{"formula": "SrGe2O5", "sg": "Cmce", "xc": "r²SCAN shifted to the HSE06 gap", "refractive index at long wavelengths": 1.86, "electronic permittivity": 3.44, "refractive index at 589 nm": 1.88, "birefringence at long wavelengths": 0.019, "birefringence at 589 nm": 0.020, "Abbe number": 49}